First-principles data

| Crystal | Symmetry | Theory | Result |
|---|---|---|---|
| La3Pt4Sn4 | Immm | r²SCAN | electrons per atom (filled shells, La 5d) 2.0; band centre from the Fermi level (filled shells, La 5d) -2.38 eV; electrons per atom (filled shells, La 4f) 0.2; band centre from the Fermi level (filled shells, La 4f) -1.74 eV; electrons per atom (filled shells, Pt 5d) 9.1; band centre from the Fermi level (filled shells, Pt 5d) -3.28 eV |
| Pb2PaMoO6 | C2/m | r2SCAN+U shifted to the HSE06 gap | refractive index at long wavelengths 2.51; electronic permittivity 6.31; refractive index at 589 nm 2.77; birefringence at long wavelengths 0.075; birefringence at 589 nm 0.175; onset of direct absorption at 1 per μm 2.05 eV |